compound; symmetry; system; experiment; theory; remark; low-frequency dielectric constant
tetragonal Cs₂KRbCa₄Sb₄; No. 107; -; -; PBEsol; -; 12.3
orthorhombic MgSiO₃; No. 72; -; MgSiO3 (phase not stated): static permittivity = 6 (ceramic, at 1 MHz); PBEsol; -; 4.7
triclinic MgGaAlSeSTe₂; No. 1; +1% isotropic strain within the (010) plane; -; r2SCAN; -; 8.9
orthorhombic Ba₄Se₂STe; No. 47; -; -; PBEsol; -; 15.1
orthorhombic KNaMgSiS₄; No. 23; -; -; PBEsol; -; 11.5
CrVO4-type InPO₄; -; -; -; r2SCAN; -; 7.6
orthorhombic ordered Sr₀.₅Ca₀.₅I₂; No. 65; -; -; r2SCAN; -; 7.0
rhombohedral Lu₄SiGe₃O₁₄; No. 166; -; -; PBEsol; -; 19.7
monoclinic PbSn₂ZnS₄; No. 8; -3% isotropic strain within the (100) plane; -; PBEsol; doubtful; 35.5
trigonal B₂Al₄P₅As; No. 156; -; -; PBEsol; doubtful; 11.2
tetragonal BaCu₂SiS₄; No. 121; -; -; r2SCAN; -; 10.2
delafossite ScCuO2; R-3m; -; -; PBEsol; -; 13.5
27R-SiC; R3m; -; SiC (6H, P63mc): static permittivity = 9.7; PBEsol; -; 10.6
InGaV2O8; C2/m; -; -; PBEsol+U; -; 10.3
trigonal LaHfSbO₆; No. 149; -; -; r²SCAN+D3(BJ)-ATM; -; 16.5
rhombohedral PdPbF₆; No. 148; -; -; r2SCAN; -; 10.2
Sc2InGaN4; Amm2; -; -; PBEsol; -; 12.5
β-Ge₃N₄; No. 176; -2% isotropic strain within the (10-10) plane; Ge3N4 (phase not stated): static permittivity = 6.5 (film); PBEsol; -; 10.3
monoclinic ZnN₆; No. 5; +2% [100] uniaxial strain; -; PBEsol; -; 5.1
tetragonal Al₂S₂Se; No. 109; -; -; LDA; -; 7.5
rhombohedral InAl₄P₃As₂; No. 160; P = 1.5 GPa; -; PBEsol; -; 11.4
CsYTeSe; R3m; on the lattice of CsAcTeSe; -; r2SCAN; -; 18.3
rhombohedral SrB₂PtO₆; No. 148; -; -; r2SCAN; -; 8.3
hexagonal RbSrCO₃F; No. 187; -1% isotropic strain within the (10-10) plane; -; r²SCAN+D3(BJ)-ATM; -; 6.8
tetragonal Zn₂SnSiN₄; No. 82; -2% isotropic strain within the (001) plane; -; r2SCAN; -; 10.3
GaAl5PAs5; P3m1; +2.4% biaxial strain in the (0001) plane; -; r2SCAN; -; 10.9
tetragonal ZnSe; No. 136; -; ZnSe (F-43m): static permittivity = 9.2 (300 K); PBEsol; -; 9.6
tetragonal CuPN₂; No. 122; -0.8% isotropic strain within the (110) plane; -; PBEsol; -; 11.0
rhombohedral BeCdZn₂S₄; No. 160; +1.5% isotropic strain within the (0001) plane; -; r2SCAN; -; 9.2
rhombohedral MgZn₃S₂Se₂; No. 160; [0001] axis strained by +1%, remaining dimensions unchanged; -; r2SCAN; -; 8.6
2H delafossite AgAlO₂; -; +2% [0001] uniaxial strain; -; PBEsol; -; 10.9
triclinic Mg₂SiGeP₃Bi; No. 1; -; -; PBEsol; doubtful; 15.7